First-principles data

At the LAK on r2SCAN geometries level, an O atom (bonded to 3 In and 1 Zn; 3.58 Å from the defect) at an O vacancy (charge +2; the missing O was bonded to 2 In and 1 Zn; nearest metals Zn at 2.8 Å, In at 2.9 Å, Zn at 3.2 Å, In at 3.3 Å and Ga at 3.6 Å) in reduced-density amorphous InGaZnO4 (ρ = 5.53 g cm⁻³) (remark: such values missed their lab check; a learned potential made the glass; the sign means little, as η is near 1) shows a ¹⁷O quadrupolar coupling constant C_Q of -1.56 MHz. According to r²SCAN, Se on O's site in monoclinic HfO2 (P21/c) (charge 0, on the O site with 3 Hf at 2.04 to 2.14 Å) (remark: such values missed their lab check) has an O 1s EB(defective) − EB(pristine) in the initial-state picture for an atom 2.7 Å from the defect centre of -0.20 eV, an O 1s binding energy shift from the defect-free crystal in the initial-state approximation, for one atom 2.8 Å from the defect centre (lower value of 2 site types at this distance) of -0.24 eV, an initial-state ΔEB(O 1s) w.r.t. perfect crystal (avg. of 2 atoms at r = 2.8 Å from defect center, higher-valued of 2 site types at this r) of -0.07 eV, an initial-state ΔEB(O 1s) w.r.t. perfect crystal (avg. of 2 atoms at r = 2.9 Å from defect center, lower-valued of 2 site types at this r) of -0.14 eV, an initial-state O 1s core-level shift (CLS, binding-energy scale) from pristine bulk for one atom in the shell 2.9 Å from the defect center, higher in value of the shell's 2 site classes of 0.03 eV and an O 1s EB(defective) − EB(pristine) in the initial-state picture for an atom 3.0 Å from the defect centre of 0.00 eV. At the HSE level, an N atom (bonded to 3 Si at 1.71 to 1.75 Å; 2.2 Å from the defect's centre; 0.3 Å into the amorphous Si4O5N2 from the interface) at interstitial H (charge -1; 1.9 Å into the Si from the interface) in a stack of Si4O5N2/Si(001) stack (remark: one small model of the interface) shows a ground-state intrinsic atomic orbital (IAO) charge on the nitrogen atom of -1.10 e. At the rev-vdW-DF2//r2SCAN+rVV10 level, Br-covered Mo(110) at a coverage of 10.7 Br atoms/nm², starting from the clean surface (0.84 nm² surface cell) (remark: r2SCAN+rVV10 missed its lab check on level shifts) shows a Φ of 5.13 eV and a work-function difference, modified minus unmodified surface of 0.35 eV.